With harmonic transition-state theory on RPBE//rev-vdW-DF2, we obtain for the reaction N2H4* → NH2NH* + H* on Ru(0001) precovered with 9.8 NH per nm² (1.02 nm² cell) (remark: the layer rearranges into a higher form than its reference, and a lower one may exist) a log10 of the backward rate constant in site⁻¹ s⁻¹ at 300 °C and unit coverages of 11.3 and a log₁₀ of the reaction probability per gas-surface collision at 300 °C, without blocking by the layer of -14.5. Calculations on an O atom (bonded to 1 Ga and 2 Zn; 2.01 Å from the defect) at interstitial H (charge -1; as a hydroxyl; nearest metals Zn at 2.5 Å, Zn at 2.6 Å, Zn at 2.7 Å, Ga at 2.8 Å and Ga at 2.8 Å) in amorphous InGaZnO_x (In/Ga/Zn molar ratio 1/3/6) with HSE06 on r2SCAN geometries (remark: such values missed their lab check; a learned potential made the glass; metals trap two of the electrons, and in HSE06 such forms are almost never as stable as charge +1) yield a ¹⁷O NMR quadrupolar coupling parameter C_Q of 5.21 MHz.